Computed values

| crystal | symmetry | theory | remark | result |
|---|---|---|---|---|
| C30H38N4O6S2 | P-1 | r2SCAN+rVV10 | - | valence-band separation Ev1 − Ev2 0.00 eV |
| CrCoNi6 | Amm2 | r2SCAN | - | Co quadrupolar coupling magnitude 31.1 MHz; Co NQR frequency ν_NQR (highest line) 6.66 MHz |
| MnFe4Si3 | Amm2 | r2SCAN | - | average net Bader charge per Mn atom 0.53 e; average net Bader charge per Fe atom 0.02 e; average net Bader charge per Si atom -0.20 e |
| NbHf3Sc4N8 | R-3m | r2SCAN | - | Drude plasma frequency 5.17 eV; Fermi-surface rms average of vF 6.64 ×10⁵ m/s; electrical resistivity times electron MFP 13.0 ×10⁻¹⁶ Ω m²; smallest principal plasma frequency 4.88 eV; plasma frequency along the direction where it is highest 5.32 eV; best-axis ρλ 12.3 ×10⁻¹⁶ Ω m² |
| GaZrIr2 | I4/mmm | r2SCAN | - | density of states at the Fermi level 0.23 per eV per atom |
| Au2PdCa8 | Cm | r2SCAN | - | nearest-neighbour bond length d(Ca–Au) 2.94 angstrom; nearest-neighbour bond length d(Ca–Pd) 3.02 angstrom |
| Cu2YbNaF8 | I422 | r2SCAN shifted to the HSE06 gap | - | refractive index in the long-wavelength limit 1.49; high-frequency relative permittivity 2.21; n at 589 nm 1.50; birefringence in the long-wavelength limit 0.027; birefringence at 589 nm 0.029; Abbe no. 81 |
| Zr2PbO2 | I4/mmm | r2SCAN | - | optical reflectivity R at 450 nm 46 %; optical reflectivity R at 550 nm 36 %; optical reflectivity R at 633 nm 32 %; optical reflectivity R at 650 nm 31 % |
| AmK4O4 | C2/m | r2SCAN | - | modulus of the Am atomic spin moment with SO coupling 4.43 Bohr magnetons; net spin magnetisation including spin-orbit coupling 4.84 μB per formula unit |
| Cu2ScGe2 | I4/mmm | r2SCAN | - | hyperbolic bandwidth 0.00 eV; mean ε2 over 800–2500 nm (interband only, no Drude term) 32 |
| Ca3Ce2ZrN6 | C2/m | r2SCAN | - | ΔEf -1.59 eV/atom |
| calcium strontium orthosilicate (SrCaSiO4) | P21/m | r2SCAN | - | mh* along b 1.7 m0; [101] hole mass 3.2 m0 |
| PdAs2F8 | C2/m | r2SCAN+rVV10 | - | mh* along b 7.9 m0; hole effective mass at 12° from the normal to the ab plane 8.5 m0; mh at 12° to [100] 27 m0 |
| La5S6 | C2/m | r2SCAN+rVV10 | - | volume 27.4 Å3/atom |
| InAuSr | P-6m2 | r2SCAN | - | ε′(633 nm) -10; imaginary part of the dielectric function at 633 nm 14 |
| Ho5Si3C | P63/mcm | r2SCAN | - | interband ε2 at 3 eV 12; interband ε2 at 5 eV 8.9 |
| Al4Sc3 | Immm | r2SCAN | metallic, and in good metals electrons carry most of the heat | Pugh's ductility index (B/G) 1.32; speed of sound (longitudinal) 7.48 km s⁻¹; transverse elastic wave velocity vt 4.59 km s⁻¹; mean acoustic wave velocity 5.06 km s⁻¹; Debye temperature θD 562 K; minimal lattice thermal conductivity (k_min) 1.3 W/(m K) |
| nitrochlorobenzene (C6H4O2NCl) | P-1 | r2SCAN+rVV10 | - | ΔEf -0.33 eV/atom |
| Ga3AuPd4Ba2 | P-4m2 | r2SCAN | - | ρ × λ (worst axis) 33.7 ×10⁻¹⁶ Ω m² |
| Ca3La3B5O15 | P63mc | r2SCAN shifted to the HSE06 gap | - | refractive index in the long-wavelength limit 1.79; high-frequency relative permittivity 3.19; n at 589 nm 1.81; birefringence in the long-wavelength limit 0.020; birefringence at 589 nm 0.021; Abbe no. 61 |
| ZnCuRhSr | R3m | r2SCAN | - | C11 146 GPa; C12 59.9 GPa; C13 22.4 GPa; C33 94.7 GPa; C44 12.8 GPa; C14 1.6 GPa |
| NiOBr | P4/nmm | r2SCAN+U+rVV10 | - | Drude plasma frequency 6.06 eV; Fermi-surface rms average of vF 8.25 ×10⁵ m/s; electrical resistivity times electron MFP 11.9 ×10⁻¹⁶ Ω m²; smallest principal plasma frequency 0.11 eV; plasma frequency along the direction where it is highest 7.42 eV; best-axis ρλ 7.93 ×10⁻¹⁶ Ω m² |
| Pd5Ge | C2/m | r2SCAN | - | volume-normalized absorption cross section of a small nanosphere in water (400–700 nm) 18 μm²/μm³; volume-normalized absorption cross section of a small nanosphere in water (700–1350 nm) 3.9 μm²/μm³ |
| Mg5MnS6 | C2/m | r2SCAN | - | me* at 3° from c 1.5 m0; me*[010] 2.3 m0; me* at 3° from the (100) plane normal 4.0 m0 |
| PaLi3Br8 | R-3m | r2SCAN+rVV10 | - | energy above the convex hull 50 meV/atom; cohesive energy per atom 3.58 eV/atom; density ρ 4.40 g/cc; spin-orbit-corrected formation energy per atom -1.617 eV/atom |
| alpha-quartz-type gallium arsenate | - | r2SCAN | - | hydrostatic pressure coefficient of the energy gap 33.6 meV/GPa; theoretical band gap volume deformation potential -1.23 eV; theoretical aV (lowest direct gap) -0.99 eV; hydrostatic bulk modulus 36.5 GPa |
| Pt5Pd2Zr | I4/mmm | r2SCAN | - | ΔEf -0.59 eV/atom |
| Zn4Mg4La5 | I4/m | r2SCAN | metallic, and in good metals electrons carry most of the heat | Pugh's ductility index (B/G) 2.33; speed of sound (longitudinal) 3.60 km s⁻¹; transverse elastic wave velocity vt 1.88 km s⁻¹; mean acoustic wave velocity 2.10 km s⁻¹; Debye temperature θD 210 K; minimal lattice thermal conductivity (k_min) 0.46 W/(m K) |
| Ga2PdMgCa | Imm2 | r2SCAN | - | electric field gradient Vzz at Ca 2.14 ×10²¹ V/m²; calcium electric field gradient (EFG) asymmetry parameter 0.24; Ca quadrupolar coupling magnitude 2.11 MHz; Ca NQR frequency ν_NQR (highest line) 0.449 MHz; electric field gradient Vzz at Mg -0.36 ×10²¹ V/m²; magnesium electric field gradient (EFG) asymmetry parameter 0.81 |
| ScLa2Cs3Se6 | C2/m | r2SCAN+rVV10 | - | Se 4p PDOS per atom integrated over occupied states 4.9; VBM-referenced center of mass of the occupied Se 4p partial DOS -1.24 eV |
| Ca2GeP2 | Cmc21 | r2SCAN | elastically unstable | density ρ 3.17 g/cc |
| Ti3RhSe6 | R-3 | r2SCAN | - | ρ × λ (worst axis) 26.7 ×10⁻¹⁶ Ω m² |